Calculated properties

vdW-DF-cx run on (100)-oriented FeB2 surface in Pnma, orthorhombic, 9.6 Å slab finished: work function = 5.38 eV
DFT (PBEsol) run on (100)-oriented Mn2CoNiP2 surface in Pmn21, orthorhombic, 5.1 Å slab finished: work function = 4.66 eV